DFT results

* clean Ge(111)-(2×2) with adatoms, reaction SiHCl3(g) → SiCl3* + H* (dissociative adsorption; SiCl3 goes to the Ge rest atom and H to the Ge adatom) at an adatom and the nearest rest atom (bare Ge and bare Ge), 1.66 nm² simulation cell: r2SCAN+rVV10 (remark: not checked against measurements) adsorption energy before reaction (negative if bound) -0.41 eV, reaction energy (from the separated reactants to the product) -0.32 eV, reaction energy (from the separated reactants to the product, at the best site found) -0.96 eV
* Si(100)-(2×1), with one NH2 and one H on each dimer, and every NH2 on the same side of the row, reaction N-H* + AlCl3 → N-AlCl2* + HCl (first ligand exchange), 1.18 nm² cell: r2SCAN+rVV10 (remark: not checked against measurements) adsorption energy before reaction (negative if bound) -2.12 eV, reaction energy (from the separated reactants to the separated products) -0.79 eV, reaction energy (from the separated reactants to the separated products, at the best site found) -0.84 eV, reaction energy (from the separated reactants to the adsorbed products, before desorption) -1.17 eV, desorption energy of the gaseous product 0.38 eV
* low-cristobalite SiO2(101) with 4.9 single silanol groups per square nanometre, reaction O-Fe(C5H5)* + O3 → O-Fe(C5H5O3)* (oxidant's insertion; following O-H* + FeCp2 → O-Fe(C5H5)* + CpH; the grafted Fe is bonded to one O and one OH of the surface), 1.63 nm² simulation cell: HSE06-D3(BJ)//r2SCAN+rVV10 (remark: not checked against measurements) adsorption energy before reaction (negative if bound) -0.26 eV, reaction energy (from the separated reactants to the product) -1.25 eV, reaction energy (from the separated reactants to the product, at the best site found) -1.12 eV
* bare Pt(111) facet, reaction CoCp(CO)2 → Co(C5H5)(CO)* + CO* (dissociative adsorption), 1.07 nm² simulation cell: rev-vdW-DF2//r2SCAN+rVV10 (remark: not checked against measurements; its electronic state is in doubt) adsorption energy before reaction (negative if bound) -2.65 eV